Simulation summary

formula & symmetry & case & method & remark & E_f [eV] \\
\hline
LaRh2Cu4 & I4/mmm & neutral La vacancy, 28-atom cell, from the pure elements & HSE06 & doubtful: it includes the strain energy of another functional's geometry & 3.02 \\